DFT results

Compound; Space group; System; Method; Density of states within about 0.4 eV of the Fermi level [states/eV per atom]
Sn2PbSi; Pmm2; -; SCAN; 0.145
Ti2CuAl; Pmmm; neutral Ti-on-Cu antisite, 32-atom cell; GGA-PBE; 1.009
ordered Sn0.25Si0.75; R-3m; -; LAK; 0.039
Ti3Ta3Ru4Cu2; P-3m1; point defect V_{Ru}^0 (8-fold site), 36-atom host supercell; r²SCAN+SOC; 0.543